Computed values

Ta₂Hf₃Ge₃ (No. 193), pair: Hf Ta by PET-MAD, in a cluster expansion on structures that the potential relaxed and DFT didn't (remark: or higher) => temperature at which the structure becomes fully disordered in a cluster expansion trained on machine-learning potential energies 4000 K